Computed values

Formula & Space group & Theory & Mean atomic volume [Å3/atom] \\
\hline
CaMg₂Cu₉ & P6₃/mmc, No. 194 & DFT-r2SCAN & 14.3 \\